Calculated properties

r2SCAN run on SrMnCO2 (space group Pmmm), -1% uniaxial strain along [100] finished: density of states within about 0.4 eV of the Fermi level = 0.157 states/eV per atom, largest spin moment on one atom = 2.552 μB
optB88-vdW run on WNb2ReS8 (space group Pmm2), -3% biaxial strain in the (001) plane finished: density of states within about 0.4 eV of the Fermi level = 0.272 states/eV per atom
MS2 run on V10Ge3Si3 (space group P-62m) finished: density of states within about 0.4 eV of the Fermi level = 0.704 states/eV per atom
vdW-DF2 run on Hf3Nb3Al6C10 (space group P3m1), at 10 GPa finished: density of states within about 0.4 eV of the Fermi level = 0.210 states/eV per atom
PBE run on CeNO4 (space group Cmcm), -3% uniaxial strain along [100] (remark: doubtful) finished: density of states within about 0.4 eV of the Fermi level = 0.761 states/eV per atom, spin polarisation near the Fermi level = 83.22 %
LDA+U run on siderite (iron(II) carbonate) (space group R-3c), spins ferromagnetic finished: density of states within about 0.4 eV of the Fermi level = 0.510 states/eV per atom, spin polarisation near the Fermi level = -100 %, largest spin moment on one atom = 3.615 μB [observed: FeCO3 (calcite type, R-3c): ordered moment 5 μB (for Fe, neutron diffraction)]
PW91 run on rhombohedral elemental bismuth (space group R-3m) (remark: doubtful) finished: density of states within about 0.4 eV of the Fermi level = 0.164 states/eV per atom
vdW-DF-C09 run on CoPtNi6Si4 (space group Pm), +1.6% uniaxial strain along [010] finished: density of states within about 0.4 eV of the Fermi level = 0.457 states/eV per atom